[r²SCAN] tetragonal Hf2PdCu3Al2 (P-4m2, tetragonal): ⟨V_Bader⟩(Hf) = 13.5 Å^3, ⟨V_Bader⟩(Pd) = 22.0 Å^3, ⟨V_Bader⟩(Cu) = 16.9 Å^3, ⟨V_Bader⟩(Al) = 10.5 Å^3